LDA predicts that Co3Pt2 (P-3m1) (on the lattice of Co3Ni2) has a density of states within about 0.2 eV of the Fermi level of 1.879 states/eV per atom and a largest spin moment on one atom of 0.618 μB.
PBEsol gives CsPtF6 (R-3m) (uniaxially strained by -3% along [1-100]) (remark: doubtful: this method may have relaxed the cell to another structure than the given one) a density of states within about 0.2 eV of the Fermi level of 1.621 states/eV per atom, an energy relative to the unstrained cell of 1.875 meV/atom and a uniaxial stress, positive in tension of -0.915 GPa.